First-principles data

We ran HSE on RbLiTl2Cl8 (space group #155) and found that its calculated band gap is 3.44 eV.
We ran r²SCAN on Zn3V2TeO10 (space group #14) and found that its calculated band gap is 3.13 eV. Measurements on Zn3V2TeO10 (phase not stated) find a band gap of 2.96 eV (monoclinic).
When Sr3PdIn2 (space group Pnma) is calculated with r²SCAN, the calculated band gap is 0.00 eV.
When InCrTeO6 (space group #163) is calculated with HSE, the calculated band gap is 2.96 eV.
We ran HSE on RbKVCl6 (space group #5) and found that its calculated band gap is 2.41 eV.
We ran r²SCAN on La2CuZn4Al3 (space group P-4m2) and found that its calculated band gap is 0.00 eV.
We ran HSE on TlScIn2Cl6 (space group R-3) and found that its calculated band gap is 3.58 eV.
We ran HSE on FePd2Au2 (space group #139) and found that its calculated band gap is 0.00 eV.
When WMoCo2P4 (space group #187) is calculated with r²SCAN, the calculated band gap is 0.00 eV.
We ran HSE on Li5AuO4 (space group #12) and found that its calculated band gap is 3.78 eV.
We ran HSE on FrNiCl3 (space group P63/mmc) and found that its calculated band gap is 4.47 eV.
We ran HSE on Zr2FePt3Si4 (space group #115) and found that its calculated band gap is 0.00 eV.
When CdSn2S3 (space group #44) is calculated with HSE, the calculated band gap is 0.86 eV.
When C17H11IN6 (space group Cc) is calculated with HSE, the calculated band gap is 2.12 eV.
We ran HSE on AgPb5Br12 (space group C2/m) and found that its calculated band gap is 1.02 eV.
We ran HSE on NdMnAsO (space group #129) (remark: 4f levels left out) and found that its calculated band gap is 1.60 eV.
When CuCoP2O7 (space group P1) is calculated with HSE, the calculated band gap is 3.10 eV.
When AgBi2IrO6 (space group R3) is calculated with HSE, the calculated band gap is 0.11 eV.
We ran HSE on Rb4AsH (space group #15) and found that its calculated band gap is 0.89 eV.
When Lu3TaO7 (space group #62) is calculated with HSE, the calculated band gap is 5.15 eV.
When SrPtGaGe2 (space group #119) is calculated with r²SCAN, the calculated band gap is 0.00 eV.
When La2SnO2 (space group #139) is calculated with HSE, the calculated band gap is 0.00 eV.
When TlHgScF6 (space group #149) is calculated with HSE, the calculated band gap is 4.23 eV.
When RbHfTiN3 (space group Cmcm) is calculated with r²SCAN, the calculated band gap is 1.29 eV.
We ran HSE on K3WO3F3 (space group #146) and found that its calculated band gap is 6.21 eV. When K3WO3F3 (phase not stated) is measured, the band gap is 4.3 eV (single crystal, inter-band transition energy).
We ran HSE on C12H8MnN8 (space group #4) and found that its calculated band gap is 3.23 eV.
When C15H12FN3O (space group #4) is calculated with r2SCAN+rVV10, the calculated band gap is 2.90 eV.
When Sr2Zn2SnSi (space group #187) is calculated with HSE, the calculated band gap is 0.00 eV.
We ran HSE on TlNi(BO3)2 (space group #148) and found that its calculated band gap is 1.71 eV.
When Sc3IrGa3 (space group #12) is calculated with r²SCAN, the calculated band gap is 0.00 eV.
We ran HSE on YBiTe3 (space group R3m) and found that its calculated band gap is 1.41 eV.
When Na2Fe(SO4)F3 (space group #11) is calculated with HSE, the calculated band gap is 3.85 eV.